With r2SCAN+rVV10, we obtain for the reaction Si-C + H2S → Si-SH + H-C of one molecule with one Si-C bond in amorphous SiOCN with 11% H (modelled as Si40O40N18C10H14) (at one 2.03 Å bond picked for a low transition state, with the attacked Si bonded to 1 O, 1 N and 2 C, and the leaving C to 4 Si at angles of 99°, 115° and 116° to the bond, with the molecule beside it, before it reacts) (remark: the glass is a bond-switching model) a distance between the attacked Si and the leaving C of 2.02 Å, a distance between the attacked Si and the S of the molecule of 4.05 Å, a S(molecule)–H(transferred) distance of 1.34 Å and a distance between the leaving C and the transferred H of 3.70 Å.

Calculations on the reaction Si-C + H2S → Si-SH + H-C of one molecule with one Si-C bond in hydrogenated amorphous silicon carbide (SiC:H) with 42% H (modelled as Si40C44H60) (at one 1.88 Å bond picked as typical, with the attacked Si bonded to 4 C, and the leaving C to 2 H and 2 Si at angles of 107°, 108° and 111° to the bond, with the molecule beside it, before it reacts) with r2SCAN+rVV10 (remark: the glass is a bond-switching model) yield a distance between the attacked Si and the leaving C of 1.88 Å, a distance between the attacked Si and the S of the molecule of 4.78 Å, a S(molecule)–H(transferred) distance of 1.34 Å and a distance between the leaving C and the transferred H of 4.88 Å.